Calculated properties

Within DFT (PBEsol), Pb$_{\mathrm{Pd}}$ (site 1 of 2) in D022 VPd$_{3}$ [I4/mmm, No. 139] (1 of 24 replaced) (remark: doubtful: the cell isn't fully relaxed) is found to have an energy of substitution of 0.63 eV.
Within DFT (LDA), Bi substituting for Al in wurtzite AlN (1 in 36) (remark: doubtful: it includes the strain energy of another functional's geometry) is found to have an energy of substitution of 7.16 eV.
Within r2SCAN+rVV10, Ga$_{\mathrm{Ge}}$ (6-fold site) in monoclinic CaGe$_{2}$O$_{5}$ (1 of 8 replaced) is found to have an energy of substitution of 1.48 eV.
I$_{\mathrm{Se}}$ in Zr$_{3}$S$_{5}$Se [P1, No. 1] (1 of 4 replaced) was studied in HSE06+D3(BJ) (remark: doubtful: it includes the strain energy of another functional's geometry), where its energy of substitution equals 0.28 eV.
Sn$_{\mathrm{Ga}}$ in In$_{3}$GaBi$_{4}$ [P$\bar{4}$3m, No. 215] (1 of 4 replaced) was studied in DFT (PBEsol), where its energy of substitution equals -0.15 eV.
Ag$_{\mathrm{Rh}}$ (9-fold site) in ZrRhSn [P$\bar{6}$2c, No. 190] (1 of 12 replaced) was studied in PET-MAD-S 1.6 (machine-learned potential), where its energy of substitution equals 2.21 eV.
Br$_{\mathrm{Te}}$ (site 2 of 5) in Sb$_{4}$STe$_{5}$ [Pm, No. 6] (1 of 20 replaced) was studied in MACE-MPA-0+D3(BJ) (machine-learned potential), where its energy of substitution equals -0.70 eV.
Within DFT (r2SCAN), F$_{\mathrm{O}}$ (site 14 of 15) in Magnéli phase Ti$_{8}$O$_{15}$ (1 of 30 replaced) is found to have an energy of substitution of -0.04 eV.
Zr substituting for Ca in Ca2Pd4Ge3Si [C222] (1 in 6) was studied in PET-OMat-S (machine-learned potential), where its energy of substitution equals 0.68 eV.
Within DFT (r2SCAN), Ru$_{\mathrm{Os}}$ in OsSbTe [P2$_{1}$/c, No. 14] (1 of 16 replaced) is found to have an energy of substitution of -0.70 eV.
Within PET-OMat-S+D3(BJ) (machine-learned potential), Mg$_{\mathrm{Na}}$ (site 1 of 2) in sodium tetraselenide [I$\bar{4}$2d, No. 122] (1 of 16 replaced) is found to have an energy of substitution of -0.37 eV.
Within TM, Ta$_{\mathrm{Nb}}$ in SrAlNbO$_{5}$ [C2/c, No. 15] (1 of 4 replaced) (remark: doubtful: it includes the strain energy of another functional's geometry) is found to have an energy of substitution of -0.63 eV.